We ran r2SCAN on an In atom (bonded to 7 O; to 6 O without the defect; 3.60 Å from the defect) at interstitial H (charge -1; as a hydroxyl; nearest metals In at 2.4 Å, Ga at 2.6 Å, In at 2.8 Å, Ga at 3.1 Å and Ga at 3.3 Å) in amorphous In-Ga oxide (In:Ga = 1:1) (remark: not checked against measurements; a learned potential made the glass; metals trap two of the electrons, and in HSE06 such forms are almost never as stable as charge +1; without the cell's charged background, about 0.2 eV higher per unit of positive charge; with the core hole its sign may differ) and found that its initial-state In 1s core-level binding energy shift relative to the In average in the defect-free film is -0.05 eV and its initial-state ΔBE(In 1s) vs. the same atom without the defect is 0.03 eV.

We ran G0W0@ωB97X-D3(BJ)//ωB97X-D3(BJ) on gaseous Ta(OEt)2 (name: diethoxotantalum) (remark: not checked against measurements; a ground state's spin is unsure) and found that its binding energy of the occupied level numbered 1 from the HOMO, degenerate sets counted once is 6.5 eV, its binding energy of the occupied level numbered 2 from the HOMO, degenerate sets counted once is 7.0 eV, its binding energy of the occupied level numbered 3 from the HOMO, degenerate sets counted once is 7.2 eV, its binding energy of the occupied level numbered 4 from the HOMO, degenerate sets counted once is 10.7 eV, its binding energy of the occupied level numbered 5 from the HOMO, degenerate sets counted once is 11.4 eV and its binding energy of the occupied level numbered 6 from the HOMO, degenerate sets counted once is 11.5 eV.